r2SCAN predicts that V$_9$O$_{25}$P (I-4) has a principal component of the electric field gradient at the phosphorus site of 2.25 ×10²¹ V/m² and a (V$_{xx}$ − V$_{yy}$)/V$_{zz}$ at the P site of 0.00. r2SCAN predicts that Sr3Rh7P2 (R-3m) has a principal component of the electric field gradient at the phosphorus site of -1.96 ×10²¹ V/m² and a (V$_{xx}$ − V$_{yy}$)/V$_{zz}$ at the P site of 0.00. r²SCAN+rVV10 predicts that ReTlCl$_6$ (R-3) has a principal component of the electric field gradient at the thallium site of -5.28 ×10²¹ V/m², a (V$_{xx}$ − V$_{yy}$)/V$_{zz}$ at the Tl site of 0.00, a principal component of the electric field gradient at the rhenium site of -3.37 ×10²¹ V/m², a (V$_{xx}$ − V$_{yy}$)/V$_{zz}$ at the Re site of 0.00, a Re quadrupolar coupling constant C$_Q$ (absolute value) of 158 MHz and a highest zero-field quadrupole resonance frequency of the Re nuclei of 47.4 MHz. r²SCAN+rVV10 gives C$_8$H$_{20}$NiO$_4$P$_2$S$_4$ (P2$_1$/c) a principal component of the electric field gradient at the nickel site of -20.5 ×10²¹ V/m², a (V$_{xx}$ − V$_{yy}$)/V$_{zz}$ at the Ni site of 0.08, a Ni quadrupolar coupling constant C$_Q$ (absolute value) of 80.3 MHz, a highest zero-field quadrupole resonance frequency of the Ni nuclei of 40.2 MHz, a principal component of the electric field gradient at the phosphorus site of -2.45 ×10²¹ V/m² and a (V$_{xx}$ − V$_{yy}$)/V$_{zz}$ at the P site of 0.35. r²SCAN+rVV10 predicts that Sm$_2$KSb$_3$Se$_8$ (Pnma) has a principal component of the electric field gradient at the potassium site of -0.49 ×10²¹ V/m², a (V$_{xx}$ − V$_{yy}$)/V$_{zz}$ at the K site of 0.96, a K quadrupolar coupling constant C$_Q$ (absolute value) of 0.715 MHz and a highest zero-field quadrupole resonance frequency of the K nuclei of 0.408 MHz. r2SCAN predicts that In$_6$NiY (P4/mmm) has a principal component of the electric field gradient at the yttrium site of 5.56 ×10²¹ V/m², a (V$_{xx}$ − V$_{yy}$)/V$_{zz}$ at the Y site of 0.00, a principal component of the electric field gradient at the nickel site of 0.61 ×10²¹ V/m², a (V$_{xx}$ − V$_{yy}$)/V$_{zz}$ at the Ni site of 0.00, a Ni quadrupolar coupling constant C$_Q$ (absolute value) of 2.38 MHz and a highest zero-field quadrupole resonance frequency of the Ni nuclei of 1.19 MHz. r²SCAN+U gives PuAg$_2$Cl$_6$ (P4$_2$/mnm) a principal component of the electric field gradient at the silver site of 0.46 ×10²¹ V/m² and a (V$_{xx}$ − V$_{yy}$)/V$_{zz}$ at the Ag site of 0.35. r2SCAN predicts that Bi$_2$TmLi$_3$Se$_6$ (C2/m) has a principal component of the electric field gradient at the bismuth site of 1.31 ×10²¹ V/m², a (V$_{xx}$ − V$_{yy}$)/V$_{zz}$ at the Bi site of 0.28, a Bi quadrupolar coupling constant C$_Q$ (absolute value) of 13.3 MHz and a highest zero-field quadrupole resonance frequency of the Bi nuclei of 2.21 MHz. r2SCAN predicts that CuRhNb (I4mm) has a principal component of the electric field gradient at the niobium site of -0.90 ×10²¹ V/m², a (V$_{xx}$ − V$_{yy}$)/V$_{zz}$ at the Nb site of 0.00, a Nb quadrupolar coupling constant C$_Q$ (absolute value) of 6.96 MHz, a highest zero-field quadrupole resonance frequency of the Nb nuclei of 1.16 MHz, a principal component of the electric field gradient at the rhodium site of -6.40 ×10²¹ V/m² and a (V$_{xx}$ − V$_{yy}$)/V$_{zz}$ at the Rh site of 0.00. r2SCAN predicts that Ni$_5$Y$_2$B$_4$ (C2/m) has a principal component of the electric field gradient at the yttrium site of -2.90 ×10²¹ V/m² and a (V$_{xx}$ − V$_{yy}$)/V$_{zz}$ at the Y site of 0.67. r²SCAN+rVV10 gives PtB$_2$S$_4$O$_{16}$ (P-1) a principal component of the electric field gradient at the boron site of 0.174 ×10²¹ V/m², a (V$_{xx}$ − V$_{yy}$)/V$_{zz}$ at the B site of 0.58, a B quadrupolar coupling constant C$_Q$ (absolute value) of 0.171 MHz and a highest zero-field quadrupole resonance frequency of the B nuclei of 0.090 MHz. r²SCAN+rVV10 predicts that UAg$_2$Rb$_2$Se$_4$ (C2/m) has a principal component of the electric field gradient at the rubidium site of -2.21 ×10²¹ V/m², a (V$_{xx}$ − V$_{yy}$)/V$_{zz}$ at the Rb site of 0.05, a Rb quadrupolar coupling constant C$_Q$ (absolute value) of 7.12 MHz, a highest zero-field quadrupole resonance frequency of the Rb nuclei of 3.56 MHz, a principal component of the electric field gradient at the silver site of -1.09 ×10²¹ V/m² and a (V$_{xx}$ − V$_{yy}$)/V$_{zz}$ at the Ag site of 0.87.